tetragonal RhPtAl2 [P4/mmm, tetragonal] | r²SCAN (remark: without LO-TO splitting) | highest Γ-point phonon frequency: 326 cm^-1
MgCd2SeTe2 [Cm] | PET-MAD-S 1.6 (machine-learned potential) | minimum optical phonon frequency ω_min at the Γ point (imaginary modes negative): 36.94 cm^-1
Gd2Si2O7 [C2/m] | r²SCAN | minimum optical phonon frequency ω_min at the Γ point (imaginary modes negative): 75.23 cm^-1
rhombohedral CdY2PbO6 [R3, rhombohedral], at the lattice parameters of CdBi2PbO6 | PBEsol (remark: without LO-TO splitting) | highest Γ-point phonon frequency: 512 cm^-1
tetragonal K3InBr4 [I4/mmm, tetragonal] | evGW@r2SCAN | theoretical bandgap: 4.73 eV
tetragonal CuCo2Al3 [P4/mmm, tetragonal], at the lattice parameters of AgCo2Al3 | PBEsol | minimum optical phonon frequency ω_min at the Γ point (imaginary modes negative): 96.45 cm^-1
tetragonal IrPd3In4 [P4/mmm, tetragonal] | r2SCAN-L | average DOS within approximately ±0.2 eV of the Fermi level: 0.306 states/eV per atom
MgHf3N [Pm-3m] | mBEEF | theoretical bandgap: 0.00 eV
Y2AgAuTe [P-6m2] | HSE06 | atomic volume: 26.7 Å3/atom
luzonite Ga0.75Al0.25As | CAM-B3LYP | theoretical lowest direct bandgap: 3.919 eV [lab value: Ga0.75Al0.25As (alloy, F-43m): band gap = 1.81 eV (film, 300 K, direct, reflectivity)]
TaGe [I41md] | r²SCAN | minimum optical phonon frequency ω_min at the Γ point (imaginary modes negative): 91.36 cm^-1
orthorhombic Sc3GeSe2 [Immm, orthorhombic], +3% [100] uniaxial strain, lateral dimensions fixed | HSE12 | minimum optical phonon frequency ω_min at the Γ point (imaginary modes negative): 110.2 cm^-1
CsLiZnF6 [P312], +4.5% shear strain between [11-20] and [1-100] | PBEsol+U | average DOS within approximately ±0.2 eV of the Fermi level: 1.839 states/eV per atom
trigonal GaIn2As2Sb [P3m1, trigonal] | r²SCAN | atomic volume: 28.8 Å3/atom
In3AsSb2 [P-4m2] | optB88-vdW | theoretical bandgap: 0.00 eV
V2MoAl [Immm] | r²SCAN | atomic volume: 14.1 Å3/atom
ZnCrO4 [P2/c] | LDA+U (remark: doubtful) | hole eff. mass (directional harmonic avg.): 1.042 mₑ
rhombohedral dimolybdenum trioxide (Mo2O3) [R-3c, rhombohedral], uniaxially strained by +1.5% along [11-20] | HSE12s | atomic volume: 10.2 Å3/atom
Fe2Co3Sn [P-3m1] | PBEsol | theoretical bandgap: 0.00 eV
tetragonal BeMg2ZnTe4 [P-42m, tetragonal] | PBEsol | bulk modulus B: 45 GPa
CoPdAgIn [Pmmm], +3% shear strain between [001] and [010] | PBEsol (remark: doubtful: it relaxed to a cell whose proportions differ from the given one's by over 8%) | net magnetic moment μ: 0.26 μB per atom
MgCdSe2 [Pmc21] | DD-RSH-CAM | theoretical lowest direct bandgap: 3.195 eV
hexagonal aluminum(III) oxide (Al2O3) [P63/mmc, hexagonal] | DD-PBE0 | theoretical bandgap: 7.82 eV [lab value: Al2O3 (phase not stated): band gap = 8.7 eV (approximate value)]
SrCuGa3 [I4mm] | r²SCAN | basal-plane resistivity due to electron-phonon scattering at 300 K: 11.78 μΩ·cm | phonon-induced electrical resistivity in the c direction at 300 K: 16.05 μΩ·cm | electron-phonon coupling constant λ: 0.440 | conduction-electron mean free path at 300 K: 9.756 nm